Computed values

CHGNet 0.3.0 (machine-learned potential) run on full-Heusler FeCo2Ga, uniaxial strain ∥ [111]: +1.5% finished: lowest ω_opt(Γ) (< 0 if imaginary) = 131.6 cm-1